Computed values

Sr2InTaO6 [Fm-3m]
functional: r²SCAN
electron density of states mass: 8.7 m_e
effective density of conduction states at 300 K: 6.4e+20 per cm³
distance to the next conduction band: 0.00 eV
hole mass: 2.0 m_e
hole density of states mass: 6.0 m_e
effective density of valence states at 300 K: 3.6e+20 per cm³

AlO6PbRu [P-31c]
functional: r²SCAN
electron density of states mass: 3.1 m_e
effective density of conduction states at 300 K: 1.3e+20 per cm³
distance to the next conduction band of its spin: 0.00 eV
hole mass: 4.7 m_e
hole density of states mass: 5.7 m_e
effective density of valence states at 300 K: 3.4e+20 per cm³

FeO5Sr2Y [Cmc21]
functional: r2SCAN+U
electron density of states mass: 25 m_e
effective density of conduction states at 300 K: 3.2e+21 per cm³
distance to the next conduction band of its spin: 0.00 eV
hole mass: 3.2 m_e
hole density of states mass: 3.6 m_e
effective density of valence states at 300 K: 1.7e+20 per cm³

Cd3Cl8Sn [R-3m]
functional: r2SCAN+rVV10
electron density of states mass: 0.46 m_e
effective density of conduction states at 300 K: 7.9e+18 per cm³
distance to the next conduction band: 0.76 eV
hole mass: 2.4 m_e
hole density of states mass: 8.8 m_e
effective density of valence states at 300 K: 6.5e+20 per cm³

LaSbO2Se [Cmcm]
functional: r²SCAN
electron density of states mass: 1.0 m_e
effective density of conduction states at 300 K: 2.6e+19 per cm³
distance to the next conduction band: 0.44 eV
hole mass: 1.2 m_e
hole density of states mass: 3.1 m_e
effective density of valence states at 300 K: 1.4e+20 per cm³

Cs2Al2Sb2O7 [P-3m1]
functional: r²SCAN
electron density of states mass: 1.2 m_e
effective density of conduction states at 300 K: 3.5e+19 per cm³
distance to the next conduction band: 1.23 eV
hole mass: 10 m_e
hole density of states mass: 24 m_e
effective density of valence states at 300 K: 3e+21 per cm³

NiO6ScSr3 [C2/c]
functional: r2SCAN+U
electron density of states mass: 5.5 m_e
effective density of conduction states at 300 K: 3.2e+20 per cm³
distance to the next conduction band of its spin: 0.00 eV
distance to the conduction bottom of the other spin: 1.54 eV
hole mass: 4.1 m_e
hole density of states mass: 4.4 m_e

Br6TcTl2 [Fm-3m]
functional: r2SCAN+rVV10
electron density of states mass: 1.5 m_e
effective density of conduction states at 300 K: 4.7e+19 per cm³
distance to the next conduction band of its spin: 0.13 eV
hole mass: 2.2 m_e
hole density of states mass: 7.0 m_e
effective density of valence states at 300 K: 4.7e+20 per cm³

C13H24ClNO [P-1]
functional: r2SCAN+rVV10
electron density of states mass: 11 m_e
effective density of conduction states at 300 K: 9.4e+20 per cm³
distance to the next conduction band: 0.12 eV
hole density of states mass: 21 m_e
effective density of valence states at 300 K: 2.4e+21 per cm³
distance to the next valence band: 0.01 eV

BaTe2 (barium ditelluride) [Pnma]
functional: r2SCAN+rVV10
electron density of states mass: 1.5 m_e
effective density of conduction states at 300 K: 4.8e+19 per cm³
distance to the next conduction band: 0.00 eV
hole mass: 0.45 m_e
hole density of states mass: 1.0 m_e
effective density of valence states at 300 K: 2.7e+19 per cm³

NdRb2S4Sm [P2/m]
functional: r2SCAN+rVV10
electron density of states mass: 1.2 m_e
effective density of conduction states at 300 K: 3.2e+19 per cm³
distance to the next conduction band: 0.01 eV
hole mass: 0.92 m_e
hole density of states mass: 1.8 m_e
effective density of valence states at 300 K: 6e+19 per cm³

Br2ClFr3 [P-3m1]
functional: r2SCAN+rVV10
electron density of states mass: 0.34 m_e
effective density of conduction states at 300 K: 5e+18 per cm³
distance to the next conduction band: 1.40 eV
hole mass: 6.2 m_e
hole density of states mass: 18 m_e
effective density of valence states at 300 K: 1.9e+21 per cm³